GGA-PBEsol run on monoclinic N8 Nb3 Ti4 V1 in No. 8 finished: average DOS within approximately ±0.4 eV of the Fermi level = 0.454 states/eV per atom
rev-vdW-DF2 run on cubic Ba1 O12 W4 in No. 229, Sn on the W site, on 1 of 8 sublattice sites finished: average DOS within approximately ±0.4 eV of the Fermi level = 0.091 states/eV per atom
optB88-vdW run on B2 RuAl finished: average DOS within approximately ±0.4 eV of the Fermi level = 0.765 states/eV per atom
HSE run on rhombohedral Al3 Hf2 Ir1 in No. 166, neutral Al antisite on the Hf site, 24-atom host supercell finished: average DOS within approximately ±0.4 eV of the Fermi level = 0.445 states/eV per atom